DFT results

At the r²SCAN level, an O atom (bonded to 2 In and 2 Zn at 1.99 to 2.24 Å) in a-InGaZnO (In:Ga:Zn = 2:1:3) (no defects, quench #7) (remark: such values missed their lab check; a learned potential made the glass) shows a ¹⁷O quadrupole coupling constant (C_Q) of -2.63 MHz and an EFG asymmetry parameter η of 0.40.

At the PBEsol ΔSCF on r²SCAN+rVV10 geometries level, a surface Zn atom (bonded to 4 O; 1.3 Å below the adsorbate-free surface's top heavy atom; one of 3 alike) beside intact adsorbed Mo(CO)6 on hydroxylated (0001) surface of wurtzite ZnO with 5.6 bridging OH groups per nm² (surface coverage 0.92 nm⁻²) (remark: its lab check passed, but had no case like this; the slab has an unscreened polarization field; the slab's own field lowers the top's lines by roughly 0.2 eV against the substrate's; its calibration, in a metal, may not carry over; a bond of the surface opens) shows a binding energy E<sub>b</sub> of the zinc 2p3/2 level with respect to the vacuum level of the surface without adsorbates (calibrated to one measured line) of 1024.41 eV.

According to HSE, a pair made of a substitutional platinum impurity and a substitutional selenium impurity in Si (charge +1, spin 1/2, about C1 symmetry, nucleus: Se with 3 Si at 2.43 Å and 1 Pt at 2.52 Å, part of the defect, 2.52 Å from the atom with the most spin) (remark: sensitive to the k-mesh; rough, as it's sensitive to the k-mesh; the isotropic part lacks core polarization; in a test radical the isotropic part was over 25% off the all-electron value) has an isotropic ⁷⁷Se hyperfine coupling constant of -28.5 MHz and an anisotropic ⁷⁷Se hyperfine coupling constant b (A∥ = a + 2b) of -3.50 MHz.

According to r²SCAN-D4//ωB97X-D3(BJ), the gas-phase protolysis WO2Cl2 + H2O2 → WO2(OOH)Cl + HCl (remark: the same calculation in ωB97M-V missed its lab check on transition metals' reaction enthalpies) has a ΔH of reaction at 298 K of 2.1 kJ/mol.

According to r²SCAN, one impact of a neutral 25 eV Ar atom on clean (100)-oriented copper surface (normal impact on a slab at 0 K, aimed 0.1 Å away from the topmost Cu, with a top Cu atom 0.10 Å off the incident axis and another Cu, 1.8 Å deep, 1.69 Å off it) (remark: not checked against measurements; one trajectory, not a mean; too near zero to tell its sign) has a ΔE from the pre-impact slab and free projectile to the relaxed slab and everything that left it, at rest of 0.00 eV.

According to r²SCAN+rVV10 + transition-state theory with a kT/h prefactor, the oxygen vacancy near the interface between a HfO<sub>2</sub>/SiO<sub>2</sub> stack and Si<sub>0.5</sub>Ge<sub>0.5</sub>(001) strained to the silicon lattice (0.3 Å into the Si0.5Ge0.5 from interface 1, the upper (001) face of Si0.5Ge0.5 against SiO2, total charge 0, reaction: Si-Si + H2O → Si-OH + H-Si) (remark: one path at one site in one model; not checked against measurements) has a base-10 logarithm of the zero-point-corrected forward rate in s⁻¹ at 125 °C of -25.5, a base-10 logarithm of the zero-point-corrected forward rate in s⁻¹ at 400 °C of -9.6, a base-10 logarithm of the reverse rate constant (s⁻¹) including zero-point energy at 125 °C of -6.5 and a base-10 logarithm of the reverse rate constant (s⁻¹) including zero-point energy at 400 °C of 1.6.

According to optB86b-vdW, monolayer boron phosphide on a polar monolayer of α-In2Se3-type Ga2Se3 (2×2 on √3×√3 cells, rotated by 30°, the polar layer strained to fit, the polar layer's dipole away from boron phosphide, which lies on its sixfold side) (remark: not checked against measurements; sensitive to the choice of valence shells) has an interlayer adhesion energy of 19.14 meV/Å² and a spacing of the atomic planes bounding the van der Waals gap of 3.580 angstrom.

At the r²SCAN level, a Zn atom (bonded to 4 O; to 5 O without the defect; 2.14 Å from the defect) at an O vacancy (charge +2; the missing O was bonded to 2 Ga and 1 Zn; nearest metals Ga at 2.0 Å, Zn at 2.1 Å, Zn at 2.7 Å, Ga at 3.2 Å and Ga at 3.2 Å) in amorphous In-Ga-Zn oxide (In:Ga:Zn = 2:3:1) (remark: not checked against measurements; a learned potential made the glass; includes a lasting rearrangement of the glass; without the cell's charged background, about 0.2 eV higher per unit of positive charge; with the core hole its sign may differ) shows an initial-state contribution to the Zn 1s binding energy shift from the average over Zn atoms in the defect-free film of 0.62 eV and a ΔE<sub>B</sub>(Zn 1s, initial state) with respect to the same site in the defect-free cell of 0.57 eV.

According to r²SCAN ΔSCF on r²SCAN+rVV10 geometries, a C atom (bonded to 3 H and C) of intact adsorbed AlH3(NEtMe2) on hydroxylated α-Al<sub>2</sub>O<sub>3</sub>(0001) termination with 15.3 μ-OH/nm² (surface coverage 0.73 nm⁻²) (remark: its lab check passed, but had no case like this) has a binding energy E<sub>b</sub> of the carbon 1s level with respect to the vacuum level of the surface without adsorbates (calibrated to one measured line) of 289.93 eV.

At the optB88-vdW//rev-vdW-DF2 level, CH<sub>2</sub>CHCH<sub>2</sub>-precovered Ir(111) (2.9 CH<sub>2</sub>CHCH<sub>2</sub> per nm²) with adsorbed CH<sub>3</sub>CH(CH<sub>3</sub>)OH (cell cross-section 1.03 nm^2) (remark: the same calculation in rev-vdW-DF2 missed its lab check on clean surfaces; the layer rearranges into a higher form than its reference, and a lower one may exist) shows an adsorbate binding energy (negative = attractive) of -0.60 eV and a ΔΔE_ads vs. clean surface (positive = weaker binding) of 0.31 eV.

At the r²SCAN+rVV10 level, the band of the O-H stretch of weakly hydrogen-bonded OH bonded to Si (the higher in wavenumber of 2 such; 3 modes per cell) at the reacting site before the step O-H* + RuCpEt(CO)2 → O-Ru(C5H5)(CO)2* + C2H6 on low-cristobalite SiO<sub>2</sub>(101) (single-silanol coverage: 4.9 nm⁻²) (supercell cross-section 1.6 nm²) (remark: such values missed their lab check in r2SCAN+rVV10; rough for a hydrogen-bonded group) shows a Morse-estimated fundamental ν<sub>01</sub> of 3582 cm-1.

At the optB88-vdW//rev-vdW-DF2 level, Mo(C<sub>6</sub>H<sub>6</sub>)(CO)<sub>3</sub> on Mo(110) with 11.4 preadsorbed H atoms per nm² (cell cross-section 1.75 nm^2) (remark: the same calculation in rev-vdW-DF2 missed its lab check on clean surfaces) shows an adsorbate binding energy (negative = attractive) of -4.23 eV.

At the LDA level, a bilayer of H-WSTe (S-W-Te from the bottom) midway between AbA BaB and AbA CbC stacking (bottom-up stacking notation, uppercase anions) (remark: not checked against measurements; rough, as the gap is nearly or fully closed) shows a total energy relative to the AbA BaB configuration of 36.83 meV per unit cell, a spacing of the atomic planes bounding the van der Waals gap of 3.305 angstrom and an electrostatic potential of the top vacuum region relative to the bottom one of 2493.3 mV.

At the ωB97X-D3(BJ) level, the product complex of the gas-phase ligand exchange SiF4 + Al(N(CH3)2)3 → SiF3N(CH3)2 + Al(N(CH3)2)2F (singlet) shows a d(Si–F) for the bond broken by the reaction of 3.62 angstrom, a Mayer bond order (MBO) of the Si–F bond cleaved during the reaction of 0.00, a d(Al–N) for the bond broken by the reaction of 1.95 angstrom, a Mayer bond order (MBO) of the Al–N bond cleaved during the reaction of 0.63, a Si–N separation for the bond created by the reaction of 1.85 angstrom and a silicon-nitrogen bond order from Mayer analysis for the bond that the reaction forms of 0.82.

According to RPBE, Cu diffusion along the coherent interface of Al(111) with Ti-terminated TiN(111) (surface cell ratio 1:1, misorientation 0°, ε1 = -5.6% and ε2 = -5.6% in TiN) (remark: the same calculation in r2SCAN missed its lab check; an idealized interface) has a total activation energy for diffusion along [-101] of 1.09 eV, a total activation energy for diffusion along [1-21] of 1.09 eV, an activation energy in the easiest direction minus the bulk value of -0.05 eV and a difference between grain-boundary and bulk activation energies plus segregation energy (lowest-barrier direction) of -0.04 eV.

At the HSE06 on r²SCAN geometries level, an O atom (bonded to 1 In and 2 Ga; 3.44 Å from the defect) at an O vacancy holding one H (charge -1; as H on metal; the missing O was bonded to 1 In, 1 Ga and 1 Zn; nearest metals Zn at 1.7 Å, Ga at 1.9 Å, In at 2.6 Å, Ga at 3.0 Å and Ga at 3.4 Å) in a-InGaZnO (In:Ga:Zn = 1:2:1) (remark: such values missed their lab check; a learned potential made the glass; it may ionize in a larger cell; metals trap two of the electrons, and in HSE06 such forms are almost never as stable as charge +1) shows a ¹⁷O quadrupole coupling constant (C_Q) of 5.34 MHz.

At the RPBE-D3//r²SCAN+rVV10 level, atomic N adsorbed on GaN(0001), with three F for every four top Ga atoms (coverage of 0.95 nm⁻²) (remark: not checked against measurements; the slab has an unscreened polarization field; a bond of the surface opens) shows an electronic adsorption energy ΔE<sub>ads</sub>, exothermic negative of -1.96 eV and an adsorption energy per half N<sub>2</sub> molecule consumed, free N<sub>2</sub> as reference of 3.10 eV.

At the r²SCAN level, the H-N interstitial pair in Ru [P6<sub>3</sub>/mmc] (96-site supercell, H–N distance 4.26 Å, no shared host neighbors, H coordinated by 6 Ru and N by 6 Ru) (remark: not checked against measurements) shows a binding energy (positive for attraction) of 0.009 eV.

At the r²SCAN level, N at the coincidence interface of Cu(111) with N-terminated wurtzite AlN(000-1) (minimum-energy site, areal solute density 1/0.72 nm⁻², commensurate 13:9 surface cells, θ = 13.9°, ε(AlN) = -2.2%, -2.2%) (remark: an idealized interface, with no sites tried inside the AlN) shows a nearest Cu neighbor distance of the N solute of 1.90 angstrom, a Bader charge of the nitrogen solute of -1.18 e and a Voronoi cell volume of the N solute of 8.1 Å^3.

According to HSE, vanadium replacing hafnium in baddeleyite-type HfO<sub>2</sub> (charge +2, spin 1/2, about C1 symmetry, nucleus: Hf with 7 O at 2.02 to 2.25 Å, 2.2 Å from the atom with the most spin) (remark: hardly checked against measurements for such a metal; a lower, rearranged state exists; the isotropic part lacks core polarization) has a hafnium-177 hyperfine interaction tensor eigenvalue closest to zero of -12.1 MHz, a ¹⁷⁷Hf HFC principal value A<sub>ii</sub> (second largest in magnitude) of -13.5 MHz and a hafnium-177 hyperfine interaction tensor eigenvalue farthest from zero of -15.1 MHz.

At the r²SCAN+rVV10 with HSE06 band edges level, bismuth replacing aluminum in Al1 Ga1 Sb2 [P-4m2] (chemically ordered alloy, growth conditions giving the lowest formation energy, Δμ(Bi) = -0.03 eV, Δμ(Al) = -0.48 eV with respect to elemental Bi and Al) (remark: not checked against measurements) shows an energy of formation for net charge +2 with the electron chemical potential at the VBM of 0.67 eV, an energy of formation for net charge +1 with the electron chemical potential at the VBM of 0.84 eV, an energy of formation for net charge 0 with the electron chemical potential at the VBM of 1.46 eV, an energy of formation for net charge -1 with the electron chemical potential at the VBM of 3.12 eV, an energy of formation for net charge -2 with the electron chemical potential at the VBM of 4.54 eV and a defect formation enthalpy with the Fermi energy at midgap of 1.39 eV.

At the PBEsol on rescaled r²SCAN geometries level, I migration by the interstitial mechanism in TaN [P-6m2] (at rest I takes a site of N and pushes that atom out) (remark: not checked against measurements; the small cell strains the interstitial, raising its energy; the small cell strains the saddle, raising its energy; a lower path may have been missed) shows a migration energy E<sub>m</sub> within the (001) plane excluding ZPE of 5.39 eV and a migration energy E<sub>m</sub> within the (001) plane including r2SCAN ZPE of 5.37 eV.

At the r²SCAN level, monoclinic β-Ga<sub>2</sub>O<sub>3</sub> (C2/m) with 8.33% of the Ga atoms replaced by Mn (3.2×10²¹ cm⁻³) (periodically repeated neutral dopants, site with 6 O neighbors and point symmetry m, r2SCAN lattice constants of the pristine host, no SOC) (remark: not checked against measurements; another form is close in energy, and other methods may prefer it) shows a doping-induced valence band edge shift (aligned at the host cores) of 0.009 eV, a spectral weight retained by the valence band edge of 78 %, an atom-projected weight of Mn at the valence band edge E<sub>V</sub> of 4.7 %, a spin splitting at the top of the valence band (E<sub>minority</sub> − E<sub>majority</sub>) of 0.017 eV, a host-core-aligned shift of the conduction band minimum (CBM) with doping of 0.211 eV and a retained spectral weight at the conduction band minimum (CBM) of 96 %.

According to optB88-vdW//rev-vdW-DF2, the reaction SiH3CH3* → CH3* + SiH3* on Si-terminated C54-TiSi2(111) precovered with 17.6 Ti per nm² (1.36 nm² cell) (remark: the same calculation in rev-vdW-DF2 missed its lab check on clean surfaces' barriers; the program warned about an electronic state; an adsorbed state may be short-lived; it may split as it lands; the barrier may be far too high, as the path may not begin at the reactant's lowest pose; the path may rise further; only an estimate, as no saddle converged; further bonds break past the saddle) has an energy barrier for the surface reaction from the adsorbed initial state of 1.59 eV.

According to B3LYP-D4/C-PCM, the fourth first-order saddle point for rupture of the Si-N bond of the Si(NH<sub>2</sub>)<sub>2</sub>(OH)-NHSiH<sub>3</sub> cluster (a model of silicon nitride) by HF<sub>2</sub>⁻ in aqueous solution (4 further explicit waters, etchant at 1 mol/L, associative path; at this point: Si-N breaks) has a Si–N(leaving group) distance of 2.474 angstrom and a magnitude of the imaginary wavenumber of 122 cm-1.

At the r²SCAN level, layered hexagonal BeO doped with 50 cat% Mg, held flat (relaxed lattice parameters and positions (zero stress), one Be<sub>24</sub>Mg<sub>24</sub>O<sub>48</sub> SQS, no configurational averaging) (remark: not checked against measurements) shows an a-axis lattice parameter of 3.098 angstrom and a lattice parameter c of 4.455 angstrom.

At the LDA level, polar orthorhombic (Pca21) HfO<sub>2</sub> with Y on 3.12% of the cation sites and H on 1.56% of the anion sites (relaxed lattice parameters and positions (zero stress), one Hf<sub>31</sub>YO<sub>63</sub>H SQS, no configurational averaging) (remark: not checked against measurements) shows an average high-frequency dielectric constant ε<sub>∞</sub> of 5.14.

At the r²SCAN level, an In atom (bonded to 5 O at 2.10 to 2.17 Å) in amorphous In-Ga oxide (In:Ga = 2:1) (defect-free, quenched sample 4) (remark: such values missed their lab check, which had only other elements; a learned potential made the glass; the sign means little, as η is near 1) shows a nuclear quadrupole interaction constant C_Q(¹¹⁵In) of 201 MHz and an EFG asymmetry parameter η of 0.99.

At the ωB97M-V//ωB97X-D3(BJ) level, the abstraction reaction Hf(CH<sub>3</sub>O)<sub>4</sub> + NH<sub>2</sub> → Hf(CH<sub>3</sub>O)<sub>3</sub>(HCHO) + NH<sub>3</sub> in the gas phase shows a ratio of the Eckart tunneling-corrected to the uncorrected rate constant for the highest TS at 100 °C of 1, a ratio of the Eckart tunneling-corrected to the uncorrected rate constant for the highest TS at 200 °C of 1, a ratio of the Eckart tunneling-corrected to the uncorrected rate constant for the highest TS at 300 °C of 1 and a ratio of the Eckart tunneling-corrected to the uncorrected rate constant for the highest TS at 400 °C of 1.

According to r²SCAN, Pd at the Ta-terminated Cu(111)/B1-TaN(111) coincidence interface (solute occupying the most open Cu site, one per 0.72 nm², surface cells matched 13:9, rotated by 13.9°, TaN strained -2.3% and -2.3%) (remark: not checked against measurements; an idealized interface, with no sites tried inside the TaN; the partner has distorted) has an E<sub>seg</sub> vs. substitutional solute in bulk Cu (E<sub>seg</sub> < 0: segregation favored) of -0.03 eV.

According to optB88-vdW//rev-vdW-DF2, the surface reaction Al(CH<sub>3</sub>CH(CH<sub>2</sub>)CH<sub>3</sub>)F<sub>2</sub>(ads) → AlF<sub>2</sub>(ads) + CH<sub>3</sub>CH(CH<sub>2</sub>)CH<sub>3</sub>(ads) on the Al termination of Ni<sub>2</sub>Al<sub>3</sub>(10-11) (remark: this method puts whole depositions too far uphill) has an energy change of the surface reaction, each species adsorbed on its own of 0.34 eV.

According to r²SCAN, a Ga atom (bonded to 4 O; 3.27 Å from the defect) at interstitial H (charge -1; as a hydroxyl; nearest metals Zn at 2.5 Å, Zn at 2.6 Å, Zn at 3.0 Å, Ga at 3.0 Å and Zn at 3.2 Å) in a-GaZnO (Ga:Zn = 1:1) (remark: such values missed their lab check; a learned potential made the glass; metals trap two of the electrons) has a quadrupole interaction constant C_Q of the ⁷¹Ga nucleus of 26.5 MHz and an EFG asymmetry parameter η of 0.26.